First-principles data

We ran SevenNet-l3i5+D3(BJ) (machine-learned potential) on tetragonal GaAl4As4P (I-4) and found that its transverse elastic wave velocity in the polycrystal is 2.866 km s⁻¹ and its elastic Debye temperature θ_D is 340.0 K.
When cubic SiGe7 (P-43m) is calculated with GFN1-xTB (tight binding), the transverse elastic wave velocity in the polycrystal is 2.750 km s⁻¹ and the elastic Debye temperature θ_D is 316.2 K.
We ran GGA-PBEsol on cubic In3GaP4 (P-43m) and found that its transverse elastic wave velocity in the polycrystal is 2.781 km s⁻¹ and its elastic Debye temperature θ_D is 320.3 K.
When monoclinic Mg4ZnCdO6 (Pm) is calculated with r²SCAN, the transverse elastic wave velocity in the polycrystal is 4.327 km s⁻¹ and the elastic Debye temperature θ_D is 663.4 K.
We ran PET-MAD-S 1.6+D3(BJ) (machine-learned potential) on trigonal YSc2F9 (P-3m1) and found that its transverse elastic wave velocity in the polycrystal is 3.659 km s⁻¹ and its elastic Debye temperature θ_D is 468.9 K.
We ran PET-OMat-S (machine-learned potential) on Co4Ni2PtCu5 (Pmm2) and found that its transverse elastic wave velocity in the polycrystal is 2.460 km s⁻¹ and its elastic Debye temperature θ_D is 362.2 K.
We ran PET-OMat-S (machine-learned potential) on orthorhombic Ge7Sn3 (Imm2) and found that its transverse elastic wave velocity in the polycrystal is 2.499 km s⁻¹ and its elastic Debye temperature θ_D is 272.9 K.
When cubic Mn8Ru4Si3Ge (P-43m) is calculated with SevenNet-l3i5 (machine-learned potential), the transverse elastic wave velocity in the polycrystal is 2.240 km s⁻¹ and the elastic Debye temperature θ_D is 327.0 K.
When CaY2Te3Se (Pm) is calculated with PET-OMat-S (machine-learned potential), the transverse elastic wave velocity in the polycrystal is 2.146 km s⁻¹ and the elastic Debye temperature θ_D is 220.6 K.
We ran MACE-MPA-0+D3(BJ) (machine-learned potential) on ZrSnGe4Si2O16 (Cm) and found that its transverse elastic wave velocity in the polycrystal is 4.714 km s⁻¹ and its elastic Debye temperature θ_D is 727.3 K.
We ran MACE-MPA-0 (machine-learned potential) on orthorhombic ZnCd3S3Se (Amm2) and found that its transverse elastic wave velocity in the polycrystal is 1.891 km s⁻¹ and its elastic Debye temperature θ_D is 214.9 K.
When cubic Zr3TiPd4Sn4 (P-43m) is calculated with MACE-MPA-0 (machine-learned potential), the transverse elastic wave velocity in the polycrystal is 2.369 km s⁻¹ and the elastic Debye temperature θ_D is 285.1 K.
When orthorhombic TaW2Mo (Cmm2) is calculated with GGA-PBEsol, the transverse elastic wave velocity in the polycrystal is 2.771 km s⁻¹ and the elastic Debye temperature θ_D is 365.7 K.
When monoclinic Mg2Zn4S3Te3 (Cm) is calculated with PET-OMAD-S (machine-learned potential), the transverse elastic wave velocity in the polycrystal is 2.153 km s⁻¹ and the elastic Debye temperature θ_D is 246.5 K.
When cubic SiGe3C4 (P-43m) is calculated with MACE-MPA-0+D3(BJ) (machine-learned potential), the transverse elastic wave velocity in the polycrystal is 4.729 km s⁻¹ and the elastic Debye temperature θ_D is 687.3 K.
When tetragonal SiGeC2 (P-4m2) is calculated with GGA-PBEsol, the transverse elastic wave velocity in the polycrystal is 5.991 km s⁻¹ and the elastic Debye temperature θ_D is 880.8 K.